Crystal, Space group, Case, Method, Remark, Result
amorphous phase of In-Ga-Zn-O with 4:2:3 cation stoichiometry, -, "In atom (bonded to 6 O at 2.13 to 2.28 Å), quenched structure 4, no defects", r²SCAN, "such values missed their lab check, which had only other elements; a learned potential made the glass", ¹¹⁵In nuclear quadrupole coupling constant (C_Q) -130 MHz; quadrupolar asymmetry parameter ηQ 0.43
amorphous Hf2Si2O5N2, -, "reaction Hf-O + HF → Hf-F + H-O of one molecule with one Hf-O bond, at one 2.04 Å bond picked for a low transition state, with the attacked Hf bonded to 2 N and 3 O, and the leaving O to 3 Hf at angles of 100° and 143° to the bond", r2SCAN on r2SCAN+rVV10 geometries, the same calculation in r2SCAN+rVV10 missed its lab check on reaction energies; a learned potential made the glass; the search is unsure in glasses with a metal; the attacked bond doesn't fully break, ΔEr with respect to the isolated gas molecule and the empty glass host (exothermic if < 0) -0.93 eV
the aqueous oxidation of the Si-H bond of SiHF2-H by H2O2, -, "3 further explicit waters, etchant at 1 mol/L, multistep oxidation", PBE0-D3(BJ)/SMD//B3LYP-D4, this method missed its lab check, maximum Gibbs energy rise from the reactants or any minimum to a later transition state at 25 °C 68.7 kJ mol⁻¹; log10 of the reaction rate per bond in 1/s from the Eyring equation at 25 °C with 1 M etchant 0.7
clean TiSi2(001) with the C54 structure, -, "inhibitor layer of (dimethylamino)trimethylsilane (bound by SiMe3(NMe2) → SiC3H9* + C2H6N*), cell footprint 1.57 nm²", RPBE//r2SCAN+rVV10, r2SCAN+rVV10 missed its lab check on layers' densities and losses; its electronic state is in doubt; the slab has a lower form, incremental reaction energy per molecule from 1.3 to 1.9 molecules per nm² 2.21 eV
bare Ru(0001), -, "Al atom (bonded to 3 C, and to 3 Ru of the surface) of intact adsorbed AlEt3, coverage 0.99 per nm²", PBEsol ΔSCF on r2SCAN+rVV10 geometries, "not checked against measurements; partly dissociated, with a bond stretched by over 18%", "core-level Al 2p3/2 binding-energy shift (relative to Al bonded to 3 C in gaseous AlEt3, after adding the adsorbate-free surface's work function) -1.04 eV"
Cu(111) (clean surface), -, "TaCl5 adsorbed on a full inhibitor layer of butanethiol (bound by BuSH → C4H9S* + ½ H2; 6.1 per nm²), less one molecule per cell,, 1.48 nm² slab cell, gas phase at 10 Pa", transition-state theory on rev-vdW-DF2//r2SCAN+rVV10, not checked against measurements; with estimated vibrations, "log10 of the equilibrium fractional coverage by the intact molecule at 400 °C, ignoring reactions -8.9"
amorphous phase of In-Ga-Zn-O with 1:1:4 cation stoichiometry, -, metal with a share of the trapped electrons at interstitial H (charge -1; with two electrons trapped on metals), HSE06 ΔSCF on r2SCAN geometries, "not checked against measurements; a learned potential made the glass; without the cell's charged background, about 0.2 eV higher per unit of positive charge; some sites may ionize in a larger cell; some sites aren't minima in HSE06; some sites include a lasting rearrangement of the glass; most sites are probably less stable than at charge +1", "avg. ΔBE(In 3d) (16 In sites, vs. mean In BE of the defect-free film) -0.56 eV; minimum In 3d core-level binding-energy shift over 16 In sites (relative to the In mean in the defect-free film) -0.96 eV; highest In 3d core-level shift among 16 In sites, relative to the mean In 3d binding energy of the defect-free film -0.17 eV; In 3d XPS binding-energy shift from the element's average in the defect-free film (mean over the 8 sites 3-fold coordinated by O) -0.51 eV; In 3d XPS binding-energy shift from the element's average in the defect-free film (mean over the 7 sites 4-fold coordinated by O) -0.60 eV"
gas-phase dissociation HfCp2(OH)⁻ → HfCp2⁻ + OH, -, -, ωB97M-V//ωB97X-D3(BJ), not checked against measurements; more diffuse functions might bind the anion more; the ion is at best metastable, ΔE of dissociation at 0 K 5.42 eV
single gas-phase pair of neutral Zr and Xe atoms, -, lowest-lying electronic state obtained, scalar-relativistic r2SCAN, -, HOMO energy at 0.35 Å -4.82 eV; HOMO energy at 0.4 Å -4.38 eV; HOMO energy at 0.45 Å -4.43 eV; HOMO energy at 0.5 Å -3.92 eV; HOMO energy at 0.6 Å -2.94 eV; HOMO energy at 0.7 Å -3.52 eV
the gas-phase dissociative ionization e⁻ + HfCp2Cl → HfCpCl⁺ + Cp + 2 e⁻, -, -, r2SCAN-D4//ωB97X-D3(BJ), not checked against measurements, 0 K thermochemical threshold energy 10.93 eV
Mo(110) (clean surface), -, "reaction Si(OH)(OtBu)3 → C12H27O4Si* + H* (by O-H scission; Si(OH)(OtBu)3 = tris(tert-butoxy)(hydroxy)silane), 1.12 nm² slab cell, gas phase at 10 Pa", transition-state theory on r2SCAN+rVV10, this method missed its lab check on sticking probabilities; crowded by its periodic images; with estimated vibrations, base-10 logarithm of the reverse rate coefficient in s⁻¹ at 250 °C -6.5; log10 of the reaction probability per surface collision at 250 °C 0.0
interstitial O near the interface of amorphous Al2O3 on amorphous InGa3Zn2O8, -, "0.9 Å into the amorphous InGa3Zn2O8 from interface 2, bonded to 1 Al + 1 Ga + 1 O at charge +2, bonded to 1 Ga + 1 In + 1 Zn at charge -2", r²SCAN, one site in one model; shallow levels aren't counted; includes a wider rearrangement of the stack; the defect moves or rebonds away from this site; its depth differs with its charge, equilibrium trap charge state with EF at Ev of a-InGa3Zn2O8 0.00 e; defect charge state with the Fermi level at the conduction band edge of amorphous InGa3Zn2O8 -2 e
amorphous indium zinc oxide with an atomic In:Zn ratio of 5:1, -, "O atom (bonded to 3 In and 1 Zn at 2.04 to 2.13 Å), quenched structure 1, no defects", HSE06 on r2SCAN geometries, such values missed their lab check; a learned potential made the glass, ¹⁷O NMR quadrupolar coupling parameter C_Q -3.21 MHz
polar orthorhombic (Pca21) HfO2 with Lu on 12.5% of the cation sites and compensating vacancies on 3.12% of the O sites, -, "stress-free, one quasi-random Hf28Lu4O62 cell", r2SCAN+rVV10, -, "mean static relative permittivity at constant strain 21.9; ε11^S (static, a = long axis) 18.9; ε22^S (static) 21.9; clamped static relative permittivity along the polar axis c 25.1"
monoclinic HfO2, "P21/c, no. 14", "O_i defect, charge -1, spin 1/2, about C1 symmetry, nucleus: Hf with 7 O at 2.05 to 2.25 Å, 3.17 Å from the atom with the most spin", PBEsol on HSE06 geometries, this charge is never the stable one; the isotropic part lacks core polarization, isotropic hyperfine coupling constant of ¹⁷⁷Hf -9.44 MHz; axial part (A∥ − A_iso)/2 of the ¹⁷⁷Hf hyperfine tensor -0.32 MHz
Cl_O in amorphous In-Ga-Zn-O (In:Ga:Zn = 1:4:1), -, "oxygen position formerly bound to two zinc atoms at 1.96 and 1.98 Å, gallium at 2.02 Å and indium at 2.17 Å", DD-PBE0, a learned potential made the glass; not checked against measurements; one site in one model, "reaction energy Er for occupying the vacant O site from ½Cl2 (charge state going from 0 to +1, electron chemical potential at the CBM, negative if downhill) -1.00 eV; reaction energy Er for occupying the vacant O site from ½Cl2 (charge state going from +2 to +1, electron chemical potential at the CBM, negative if downhill) -2.32 eV"